Calculated properties

ωB97X-D3(BJ) predicts that gaseous FeCl2(CO)2 (name: dicarbonyldichloroiron) has a Fe–Cl distance (center to ligand) of 2.182 angstrom, a Fe–C distance (center to ligand) of 2.160 angstrom, an angle C-Fe-C of 100 degrees, a smallest C–Fe–Cl bond angle of 101 degrees, a maximum C–Fe–Cl valence angle of 102 degrees and an angle Cl-Fe-Cl of 143 degrees.